Computed values

| formula | system | method | remark | BDE at 0 K [eV] |
|---|---|---|---|---|
| the gas-phase dissociation AcOMe → CH3OC(O)CH2 + H | parent molecule: methyl acetate | ωB97M-V//ωB97X-D3(BJ) | not checked against measurements | 4.18 |
| cleavage of the BH(CO)–H bond in gas-phase BH2(CO) | - | PBE0-D3(BJ)//ωB97X-D3(BJ) | not checked against measurements | 3.69 |
| gas-phase dissociation SiH3(NHMe) → SiH3 + NHMe | - | B2GP-PLYP-D3(BJ)//ωB97X-D3(BJ) | not checked against measurements | 4.04 |
| cleavage of the GaH(AsH3)–H bond in gas-phase GaH2(AsH3) | - | PBE0-D3(BJ)//ωB97X-D3(BJ) | not checked against measurements | 1.84 |
| the gas-phase dissociation ZrH3(SH) → ZrH3 + SH | - | ωB97M-V//ωB97X-D3(BJ) | not checked against measurements | 4.00 |
| the gas-phase dissociation POCl3 → PCl3 + O | - | CCSD(T)//ωB97X-D3(BJ) | not checked against measurements | 5.25 |
| cleavage of the YCl2(OH2)–Cl bond in gas-phase YCl3(OH2) | - | PBE0-D3(BJ)//ωB97X-D3(BJ) | not checked against measurements | 5.52 |
| gas-phase dissociation SnMeF3 → SnF3 + CH3 | - | PBE0-D3(BJ)//ωB97X-D3(BJ) | not checked against measurements | 2.96 |
| the gas-phase dissociation WHF3 → WF3 + H | - | CCSD(T)//ωB97X-D3(BJ) | not checked against measurements; a ground state's spin is unsure | 2.83 |
| gas-phase dissociation InCl2(SMe) → InCl(SMe) + Cl | - | PBE0-D3(BJ)//ωB97X-D3(BJ) | not checked against measurements | 3.71 |
| gas-phase dissociation Fe(CO)3(CNMe) → Fe(CO)2(CNMe) + CO | CNMe: methyl isocyanide | r²SCAN-D4//ωB97X-D3(BJ) | not checked against measurements; a ground state's spin is unsure | 1.67 |
| gas-phase dissociation Zr(NMe2)2(OH) → Zr(NMe2)(OH) + NMe2 | - | r²SCAN-D4//ωB97X-D3(BJ) | not checked against measurements; a ground state's spin is unsure | 3.84 |
| gas-phase dissociation Me2C=CH2 → CH3CCH2 + CH3 | parent molecule: isobutene | B2GP-PLYP-D3(BJ)//ωB97X-D3(BJ) | not checked against measurements | 4.14 |
| the gas-phase dissociation LaCl3(SMe2) → LaCl2(SMe2) + Cl | - | ωB97M-V//ωB97X-D3(BJ) | not checked against measurements | 5.68 |
| AlH2 + NH3 dissociation channel of the isolated AlH2(NH3) molecule | - | PBE0-D3(BJ)//ωB97X-D3(BJ) | not checked against measurements | 1.01 |
| cleavage of the AsOBr–Br bond in gas-phase AsOBr2 | - | B2GP-PLYP-D3(BJ)//ωB97X-D3(BJ) | not checked against measurements | 0.65 |